Calculated properties

* Ru2USi2 (space group I4/mmm), (100)-oriented surface, 8.2-Å-thick slab: LDA (remark: not the ground state) total magnetic moment per atom 0.34 Bohr magnetons per atom
* SnPdSe2, (11-20) slab, ~8 Å thick, indexed on the ordered crystal's axes, outermost Sn replaced by Fe: PBEsol total magnetic moment per atom 0.32 Bohr magnetons per atom
* V2Se3 (space group Cm), (010)-oriented surface, 20.6-Å-thick slab: PBEsol total magnetic moment per atom 0.09 Bohr magnetons per atom
* Sn2AgAuCo (space group P3m1), (11-20)-oriented surface, 8.7-Å-thick slab: r2SCAN total magnetic moment per atom 0.30 Bohr magnetons per atom
* In4IrSc5 (space group P4/mmm), (110)-oriented surface, 6.7-Å-thick slab: PBEsol (remark: doubtful: a missing or small moment may come from starting with too little spin, or none) total magnetic moment per atom 0.00 Bohr magnetons per atom
* rutile VO2 (space group P42/mnm), (100) surface, 6.8 Å film: PBEsol total magnetic moment per atom 0.33 Bohr magnetons per atom
* NiF3 (space group R-3): HSE06 total magnetic moment per atom 0.25 Bohr magnetons per atom
* CrSb3S8 (space group R-3m): r²SCAN+rVV10 total magnetic moment per atom 0.16 Bohr magnetons per atom
* CeC2, (110) slab, ≈10 Å thick, Ce → Ca substitution at the outermost Ce sites: HSE06 total magnetic moment per atom 0.17 Bohr magnetons per atom
* PdFeOTe (space group P4/nmm): rMS-RPBEl total magnetic moment per atom 0.86 Bohr magnetons per atom
* BiRuPb2O6, (001) slab, ~8 Å thick, indexed on the ordered crystal's axes, outermost Pb replaced by Sn: r2SCAN total magnetic moment per atom 0.30 Bohr magnetons per atom
* Ni5Mg (space group Cmmm), (010)-oriented surface, 10.7-Å-thick slab: PBEsol total magnetic moment per atom 0.40 Bohr magnetons per atom